Within MACE-MPA-0 (machine-learned potential), Ag₃Sb (space group P6₃/mmc) is found to have a bulk modulus K of 73 GPa.
Within BLYP, GeCSi₆ (space group Cmm2) is found to have a N(E) within ~0.4 eV of EF of 0.062 states/eV per atom.
Ni-site Co in SrNiCuZn (space group R3m) (1 of 8 replaced) was studied in DFT (PBEsol), where its N(E) within ~0.4 eV of EF equals 0.547 states/eV per atom.
Ti5Co4Al (space group P4/mmm) was studied in r2SCAN meta-GGA (remark: doubtful: it relaxed to a cell whose proportions differ from the given one's by over 8%; without LO-TO splitting), where its highest Γ-point phonon frequency equals 336 cm^-1.
Within r2SCAN meta-GGA, a neutral In vacancy (site 3 of 4) in IrIn₅ (space group Pmma) (24 atoms/cell) is found to have a maximum host-atom displacement Δr_max of 0.355 Å.
a (010)-oriented HfRhAs surface (space group Pnma) (7.8 Å slab) was studied in HSE12s (remark: doubtful: it includes the strain energy of another functional's geometry), where its surface energy per unit area equals 2.11 J m⁻².
Cd substituting for Sc in Sc2Mn2O7 (space group Fd-3m) (1 in 8) was studied in r2SCAN meta-GGA, where its substitution energy equals 7.97 eV.
Within DFT-LDA, Cu₈GaSiGe (space group Imm2) (remark: doubtful: it includes the strain energy of another functional's geometry) is found to have a formation energy of 0.01 eV per atom.
Within r2SCAN meta-GGA, Hf₂Zr₇ (space group P-62m) is found to have a N(E) within ~0.4 eV of EF of 1.024 states/eV per atom.
Within DFT (PBEsol), Ti₆RhNi₅ (space group C2/m) is found to have a formation energy of -0.45 eV per atom.
a (100)-oriented SrCuZn₃ surface (space group Cmcm) (9.0 Å slab) was studied in r2SCAN meta-GGA, where its surface energy per unit area equals 0.86 J m⁻².
Within r2SCAN meta-GGA, Ti₄Ir₂Ru (space group P-1) is found to have a density ρ of 10.88 g/cc, a mean nearest-neighbour distance of 2.657 Å, a unit-cell parameter a of 5.350 Å, a unit-cell edge length b of 6.909 Å, a cell length c of 6.912 Å and a mean Ir–neighbor distance (8 nearest neighbors) of 2.683 Å.
A (100) film of Cr₄Ru (roughly 10 Å in thickness, a {210} face of the cubic parent, outermost chromium substituted with tungsten) was studied in DFT-LDA, where its N(E) within ~0.2 eV of EF equals 1.097 states/eV per atom.
The (11-20) surface of InGaPSb (space group P3m1) (4.2 Å film) was studied in r2SCAN meta-GGA, where its E_vac − E_CBM equals 3.84 eV.
Within HSE06 hybrid DFT, a (010) film of Sr₂CuGe₂ (~9 Å thick, indexed on the ordered crystal's axes, outermost Sr replaced by La) is found to have a calculated E_gap of 0.00 eV.
Te-site Bi (site 4 of 4) in Ge₈SSe₃Te₄ (space group Pm) (1 of 8 replaced) was studied in r2SCAN+rVV10, where its substitution energy equals 1.09 eV.